Simulation summary

r2SCAN meta-GGA run on AlP (F-43m) with C on 3.12% of the Al sites (7.6×10²⁰ cm⁻³), periodic array of neutral dopants, at the undoped r2SCAN lattice, site symmetry -43m (remark: not checked against measurements) finished: average bond length around C = 2.047 angstrom, C offset from the regular lattice position = 0.00 angstrom, total magnetization per dopant atom = 0.87 μB, ⟨dNN⟩ of the replaced atom in the pure host = 2.372 angstrom